crystal	space group	system	theory	remark	result
monoclinic CoAu<sub>2</sub>Cu	C2/m	at a pressure of 3 GPa	GGA-PBEsol	-	density of states N(E) averaged over approximately E<sub>F</sub> ± 0.2 eV 0.998 states/eV per atom; spin polarization ratio near the Fermi energy -72.18 %; highest spin magnetic moment among all atomic sites 1.705 Bohr magnetons
monoclinic CuZn<sub>3</sub>O<sub>4</sub>	Cm	-	DFT-LDA	-	density of states N(E) averaged over approximately E<sub>F</sub> ± 0.2 eV 0.310 states/eV per atom; spin polarization ratio near the Fermi energy -93.37 %; highest spin magnetic moment among all atomic sites 0.552 Bohr magnetons
trigonal Ti<sub>2</sub>PbCN<sub>2</sub>	P3m1	using the Ti<sub>2</sub>NiCN<sub>2</sub> cell parameters	r²SCAN+rVV10	doubtful	density of states N(E) averaged over approximately E<sub>F</sub> ± 0.2 eV 0.138 states/eV per atom
MoSbBr	P-6m2	-	DFT-LDA	-	density of states N(E) averaged over approximately E<sub>F</sub> ± 0.2 eV 1.107 states/eV per atom